Calculated properties

hexagonal La2O3, complex of a lanthanum-site vacancy and oxygen-site nitrogen, charge -3, spin 1/2, on the O site with 6 La at a mean 2.73 Å, about C1 symmetry, nucleus: La with 6 O at 2.28 to 2.84 Å and 1 N at 2.73 Å, 2.73 Å from the atom with the most spin, mean of 2 alike by r2SCAN on HSE06 geometries (remark: the isotropic part lacks core polarization) → isotropic part of the ¹³⁹La hyperfine tensor -17.4 MHz, b(¹³⁹La) (A∥ = a_iso + 2b) 3.19 MHz
ordered Hf0.5Zr0.5O2 (Pc, #7), complex of hafnium-site tungsten and hafnium-site lanthanum, polar orthorhombic phase, Hf and Zr in alternate (001) planes, charge -2, spin 3/2, about C1 symmetry, nucleus: La with 8 O at 2.23 to 3.00 Å, part of the defect, 3.44 Å from the atom with the most spin by PBEsol on HSE06 geometries (remark: hardly checked against measurements for such a metal; the isotropic part lacks core polarization) → isotropic part of the ¹³⁹La hyperfine tensor -0.07 MHz, b(¹³⁹La) (A∥ = a_iso + 2b) -0.13 MHz
ferroelectric orthorhombic HfO2, hafnium-site lanthanum, charge 0, spin 1/2, about C1 symmetry, nucleus: La with 8 O at 2.29 to 2.97 Å, part of the defect, 2.32 Å from the atom with the most spin by DFT-HSE06 (remark: a lower, rearranged state exists; the electron may be partly the host's own; the isotropic part lacks core polarization) → isotropic part of the ¹³⁹La hyperfine tensor 120 MHz, b(¹³⁹La) (A∥ = a_iso + 2b) 50.5 MHz